First-principles data

HSE gives Ga<sub>2</sub>Ag<sub>2</sub>STe<sub>3</sub> (space group #5) (under an applied pressure of 4.5 GPa) a unit-cell edge length a of 12.67 Å, a lattice parameter b of 6.196 Å, a c lattice constant of 5.970 Å, a crystal density of 6.130 g/cm3, an average distance from each atom to its closest neighbor of 2.441 Å and a minimum first-shell coordination distance d<sub>min</sub> of Ga of 2.288 Å. r²SCAN gives Al<sub>5</sub>Ga<sub>3</sub>As<sub>4</sub>Sb<sub>4</sub> (space group #160) a unit-cell edge length a of 4.190 Å, a c lattice constant of 82.14 Å, a crystal density of 4.510 g/cm3 and an average distance from each atom to its closest neighbor of 2.526 Å.